[LDA on r²SCAN+rVV10 geometries] freestanding (110)-oriented tetragonal HfO2 (P42/nmc) thin film with a thickness of 5 cation layers, symmetry-restricted bare slab, Miller indices for a 3.6 × 3.6 × 5.2 Å cell (remark: not checked against measurements; keeps its phase only while its symmetry is held): surface energy γ (mean of both faces) = 2.3 J/m², energy with respect to the bulk monoclinic (P21/c) phase = 871.5 meV per cation, abs. face-to-face vacuum-level offset = 0.00 eV
[r²SCAN+rVV10] 4H-SiC(0001), with one H on each top Si atom, after adsorbing 2.0 HF per nm², 0.98 nm^2 surface supercell (remark: a rebuilt layer, which a real surface needn't reach; on the hexagonally stacked one of this polytype's two terraces): mean Bader charge of added F bonded to 1 Si = -0.88 e, mean F-Si bond length for added F bonded to 1 Si = 1.608 Å
[PBEsol] polar orthorhombic (Pca21) ZrO2 with Ga on 6.25% of the cation sites and F on 3.12% of the anion sites, stress-free, one quasi-random Zr30Ga2O62F2 cell, single domain, axis 1 the long one and 3 along the polarization as counted from fluorite (remark: not checked against measurements): piezo coefficient d33 = -2.2 pm/V, piezo coefficient d31 = -4.4 pm/V, piezo coefficient d32 = -2.8 pm/V, piezo coefficient d15 = -6.3 pm/V, piezo coefficient d24 = 11.6 pm/V, film piezoelectric modulus d33,f under substrate clamping, along c = -4.37 pm/V
[HISS] F_O defect in a-In-Ga-Zn-O with a cation ratio of In:Ga:Zn = 5:1:3, site-averaged, Fermi level at the conduction band minimum (n-type limit), ½F2 and ½O2 references (remark: a learned potential made the glass; not checked against measurements; some sites trap no further electrons): E_form, charge state +1 = -0.90 eV